Xe (111) on BaMg2Sb2 (0001) was studied in r2SCAN+rVV10, where its work of separation equals 0.154 J/m², its shortest distance across equals 3.71 Å and its interface dipole equals -0.364 eV.

Within r2SCAN+rVV10, Cs (111) on LiZn (111) is found to have a work of separation of 0.374 J/m², a shortest distance across of 3.57 Å and a contact potential of -0.957 eV.

Fm-3m Pt(111) on Fm-3m SrCl2(111) was studied in r2SCAN+rVV10 (remark: this method failed a lab check: work of separation), where its work of separation equals 0.761 J/m².

Fm-3m SrCl2(110) on Fd-3m ZnAl2S4(100), fit 2 was studied in r2SCAN+rVV10, where its work of separation equals 0.354 J/m², its shortest distance across equals 2.23 Å and its interface dipole equals -1.34 eV.

Fm-3m NaBr(100) on Immm Sr2PdO3(001) was studied in r2SCAN+rVV10, where its work of separation equals 0.593 J/m², its shortest distance across equals 2.40 Å and its interface dipole equals 1.26 eV.

P-62m TaN(10-11) on Pnma NiGe(001) was studied in r2SCAN+rVV10, where its work of separation equals 2.47 J/m², its shortest distance across equals 1.88 Å and its contact potential equals -0.495 eV.

Within r2SCAN+rVV10, SnO2 (101) on CaPtF6 (11-20) is found to have a work of separation of 0.978 J/m², a shortest distance across of 2.10 Å and an interface dipole of -0.307 eV.

Within r2SCAN+rVV10, KBr (100) on SrZnO2 (101) is found to have a work of separation of 0.449 J/m², a shortest distance across of 2.69 Å and an interface dipole of 0.123 eV.

MgCl2 (0001) on InI (001) was studied in r2SCAN+rVV10, where its work of separation equals 0.176 J/m², its shortest distance across equals 3.79 Å and its interface dipole equals -0.144 eV.

AgCl (100) on CaZrO3 (010) was studied in r2SCAN+rVV10, where its work of separation equals 1.27 J/m², its shortest distance across equals 2.31 Å and its interface dipole equals 0.575 eV.

P-4m2 InGaP2(100) [zincblende (110)] on P-4m2 AlGaAs2(100) [zincblende (110)] was studied in r2SCAN+rVV10, where its work of separation equals 2.00 J/m², its shortest distance across equals 2.36 Å and its interface dipole equals 0.226 eV.

cubic CdS (110) on orthorhombic perovskite BaTiO3 (010) was studied in r2SCAN+rVV10, where its work of separation equals 1.17 J/m², its shortest distance across equals 2.55 Å and its interface dipole equals 1.03 eV.

Within r2SCAN+rVV10, ZrSiO4 (110) on Ca2SnO4 (010), coincidence cell 2 is found to have a work of separation of 0.875 J/m², a shortest distance across of 2.01 Å and an interface dipole of 2.00 eV.

I41/amd YSi2(101) on P63mc GaN(11-20) was studied in r2SCAN+rVV10 (remark: this method failed a lab check: work of separation), where its work of separation equals 2.07 J/m².

Within r2SCAN+rVV10, Fm-3m Al(111) on P-3m1 Sm2O2S(0001), fit 2 (remark: this method failed a lab check: work of separation) is found to have a work of separation of 0.900 J/m².

Within r2SCAN+rVV10, ZrN (100) on Pd2Si (0001) is found to have a work of separation of 2.22 J/m², a shortest distance across of 1.95 Å and a contact potential of -2.43 eV.

Within r2SCAN+rVV10, ZrC (100) on LuS (100) is found to have a work of separation of 1.39 J/m², a shortest distance across of 2.52 Å and a contact potential of 1.65 eV.

Within r2SCAN+rVV10, Fm-3m ZrC(100) on Fm-3m Cu(100) is found to have a work of separation of 2.49 J/m², a shortest distance across of 2.02 Å and a contact potential of -0.469 eV.

ZnO (11-20) on InGa3N4 (010) [wurtzite (11-20)] was studied in r2SCAN+rVV10, where its work of separation equals 3.18 J/m², its shortest distance across equals 1.94 Å and its interface dipole equals 0.0629 eV.

Cmc21 Si2N2O(110) on I4/mmm Ca4P2O(001) was studied in r2SCAN+rVV10, where its work of separation equals 1.66 J/m², its shortest distance across equals 2.23 Å and its interface dipole equals 1.47 eV.

Within r2SCAN+rVV10, NaF (100) on K2PdCl4 (001) is found to have a work of separation of 0.194 J/m², a shortest distance across of 2.66 Å and an interface dipole of 0.928 eV.

Within r2SCAN+rVV10, Na (110) on monoclinic HfO2 (111) (remark: this method failed a lab check: work of separation) is found to have a work of separation of 0.632 J/m².

Within r2SCAN+rVV10, KMgF3 (110) on NdGaO3 (001) is found to have a work of separation of 2.22 J/m², a shortest distance across of 2.02 Å and an interface dipole of -0.450 eV.

Within r2SCAN+rVV10, Fm-3m YN(100) on R-3c AlF3(01-12) is found to have a work of separation of 0.493 J/m², a shortest distance across of 2.40 Å and an interface dipole of -0.147 eV.